r2SCAN gives NbTiN<sub>2</sub> in R3m a cell volume per atom of 12.7 Å³ per atom.

PET-OMat-S (machine-learned potential) predicts that Ti2CuAl in I4/mmm has a cell volume per atom of 15.2 Å³ per atom.